Computed values

| Compound | Symmetry | Case | Functional | Remark | Result |
|---|---|---|---|---|---|
| amorphous SiO2 with 4.1 OH per nm² | - | reaction MoF6 → MoF5* + F* at a full inhibitor layer of ethanol (bound by EtOH + OH* → C2H5O* + H2O; 3.4 per nm²), 1.45 nm² cell, gas at 10 Pa | transition-state theory on rev-vdW-DF2//r²SCAN+rVV10 | not checked against measurements; one patch of a glass that a learned potential made; the product can fall back, so it assumes a further step that takes 1 s; the slab has a lower form; with estimated vibrations | log10(r$_{net}$ / s⁻¹) per site at 250 °C, competing reactions neglected -14.5; log10(r$_{net}$ / s⁻¹) per site at 400 °C, competing reactions neglected -14.3; log10(r$_{net}$ / s⁻¹) per site at 550 °C, competing reactions neglected -14.1 |
| a-In-Zn-O (cation ratio In:Zn = 1:3) | - | Zn atom (bonded to 4 O at 1.92 to 2.03 Å) (the lower in coupling of 2 such), quenched sample no. 3, free of defects | LAK on r²SCAN geometries | such values missed their lab check; a learned potential made the glass | ⁶⁷Zn quadrupole coupling constant (C_Q) 21.6 MHz |
| rearranged OH-bearing amorphous InGaZnO$_{4}$ slab with 6.9 F atoms per nm² in place of OH | - | removal of one surface atom as InF3(g), 1.16 nm² supercell | rev-vdW-DF2//r²SCAN+rVV10 | not checked against measurements; an upper bound; one patch of a glass that a learned potential made | minimum removal energy over the sites sampled, any ligands coming from the surface 4.31 eV |
| amorphous In-Ga-Zn oxide (In:Ga:Zn = 1:1:2) | - | O atom (neighbours Zn at 1.89 Å (which has 3 O), Zn at 1.95 Å (4 O), In at 2.14 Å (5 O); 3.33 Å from the defect) at an O vacancy (charge +1; the missing O was bonded to 1 In, 1 Ga and 2 Zn; nearest metals Zn at 1.8 Å, Zn at 2.1 Å, In at 2.1 Å, Ga at 2.4 Å and Zn at 3.5 Å) | r2SCAN | not checked against measurements; a learned potential made the glass; it may ionize in a larger cell; this form is never the stable one in HSE06 | ¹⁷O isotropic hyperfine coupling constant -43.0 MHz; principal ¹⁷O hyperfine coupling constant of smallest magnitude -33.5 MHz; intermediate-magnitude principal value of the ¹⁷O hyperfine tensor -33.9 MHz; ¹⁷O hyperfine principal value (largest in magnitude) -61.7 MHz |
| gas-phase dissociation isoprene → CH3C(CH2)CCH2 + H | - | parent molecule: 2-methyl-1,3-butadiene | ωB97M-V//ωB97X-D3(BJ) | not checked against measurements | dissociation energy at 0 K 4.23 eV |
| gas-phase reaction InCl2(OtBu) → InCl(OtBu) + Cl | - | - | CCSD(T)//PBE0-D3(BJ) | not checked against measurements | bond dissociation enthalpy at 298 K 360.3 kJ mol⁻¹ |
| the reaction SiIOH* → SiOH* + I* on Si-terminated Mo3Si(110) | - | - | r²SCAN+rVV10//rev-vdW-DF2 | the same calculation in rev-vdW-DF2 missed its lab check | reaction barrier measured from the adsorbed reactant 0.17 eV |
| (110) face of germanium capped with hydrogen atoms | - | reaction SiH2Cl2(g) + H* → SiHCl2* + H2(g) (exchange with a surface group; the two bonds swap partners) at a surface Ge atom, 1.36 nm² supercell | r²SCAN+rVV10 | - | bond distance of the new Si-Ge bond in the product state 2.40 Å |
| CH$_{3}$C(C)CH$_{3}$* → CH$_{3}$C(C)CH$_{2}$* + H* on the Al-terminated Al$_{3}$Ti(110) surface | - | - | harmonic transition-state theory on r²SCAN+rVV10//rev-vdW-DF2 | the same calculation in rev-vdW-DF2 missed its lab check on barriers | log10(k$_{1}$/s⁻¹), forward step, T = 200 °C 1.1; log10(k$_{1}$/s⁻¹), forward step, T = 300 °C 3.2; log10(k$_{1}$/s⁻¹), forward step, T = 400 °C 4.7; log10(k$_{rev}$/s⁻¹) at 300 °C, per site at unit coverages 5.7 |
| inward diffusion of N at the Mo(111) surface | - | 1.9 N atoms/nm², from its most stable site up to 2.15 Å deep to that 2.15 to 4.3 Å deep | rev-vdW-DF2 | - | overall electronic energy barrier (w/o ZPVE) 1.14 eV; ΔE$_{ZPE}$ (transition state minus initial state) -0.01 eV; pre-exponential factor k$_{0}$ of the rate coefficient at 300 °C 6.7e+12 s⁻¹ |
| surface-hydroxylated anatase TiO$_{2}$(001) (4.7 OH_t/nm²) | - | O atom (in C6H15O3Ti; bonded to C and Ti) of the adsorbed product of the step O-Ti(OiPr)3* + H2O → O-Ti(OH)(OiPr)2* + iPrOH (earlier: Ti(OiPr)4 binds at O-H and loses OiPr as iPrOH), 0.78 nm⁻² coverage | HSE06 ΔSCF on r²SCAN+rVV10 geometries | its lab check passed, but had no case like this; the real surface's full reconstruction is left out; the product may have lower forms | BE(O 1s) relative to E$_{vac}$ of the surface prior to adsorption (single-line experimental calibration) 536.62 eV; O 1s binding energy shift relative to the substrate peak 0.87 eV |
| the second intermediate in the aqueous cleavage of the Si-Sn bond of Si(OH)3-SnH3 (a cluster model of SiGeSn) by HF2⁻ | - | 3 further explicit waters, etchant at 1 mol/L, associative path; at this point: with the bond broken and a new group on the center | ωB97M-V/SMD//B3LYP-D4 | - | q$_{IAO}$(central Si) 2.00 e; intrinsic atomic orbital (IAO) charge of the departing tin -0.15 e; Wiberg bond index (WBI) for the new Si-F bond 0.61 |
| OH/H-terminated Si(100)-(2×1) (one of each per dimer, all OH on the same side of the dimer row) | - | O atom (in a molecule with no bond to the surface; bonded to H and C; accepting an H bond from O, donating an H bond to O) of intact adsorbed EtOH, 0.85 nm⁻² coverage | HSE06 ΔSCF on r²SCAN+rVV10 geometries | - | BE(O 1s) relative to E$_{vac}$ of the surface prior to adsorption (single-line experimental calibration) 537.13 eV |
| layered hexagonal (held flat) AlN with La on 8.33% of the cation sites, with the dopants filling whole columns along c | - | stress-free, Al44La4N48 cell | r²SCAN+rVV10 | not checked against measurements | unit-cell parameter a 3.423 Å; cell length c 4.149 Å |
| cubic boron arsenide (BAs) | F$\bar{4}$3m | 1/2[1$\bar{1}$0](111) slip, shuffle set, 3% compressive strain normal to the slip plane, including work against the constant normal stress | PBEsol on r²SCAN geometries | not checked against measurements | γ$_{usf}$ with in-plane atomic positions held fixed and relaxation along the plane normal 3129 mJ/m² |
| sapphire (aluminum oxide) | - | Zn substitutional on Al, charge +1, spin 1, about C3 symmetry, nucleus: O with 3 Al at 1.90 to 1.99 Å and 1 Zn at 2.08 Å, with the most spin, mean of 3 alike | r²SCAN on HSE06 geometries | in a test radical the isotropic part was over 25% off the all-electron value | isotropic part of the ¹⁷O hyperfine tensor -21.0 MHz; A$_{dip}$(¹⁷O) (A∥ = A$_{iso}$ + 2A_dip) -23.6 MHz |